Computed values

compound  space group  method  Sommerfeld coefficient [mJ/(mol K²)]
MgZn2-type ScTc₂  -  PBEsol with the coupling to phonons  21.61
V₄CP₃  No. 194  PBEsol with the coupling to phonons  9.78
NbBe₂C₂  No. 194  PBEsol with the coupling to phonons  8.17
ScO  Fm-3m  PBEsol with the coupling to phonons  4.17
TiMo₄N₃  No. 11  PBEsol with the coupling to phonons  16.56
In₃S₄  No. 166  PBEsol with the coupling to phonons  3.58
ScAsS  No. 156  PBEsol with the coupling to phonons  2.69
TiAl7  P4/mmm  PBEsol with the coupling to phonons  20.19